DFT results

## Al2AgCo [P4/mmm]
PBEsol results
compression modulus: 137 GPa

## GeSiO4 [Cmmm], -1.5% uniaxial strain along [100]
PET-MAD-S 1.6+D3(BJ) (machine-learned potential) results
E(ε) − E(0): 3.129 meV/atom
uniaxial stress σ (positive in tension): -8.064 GPa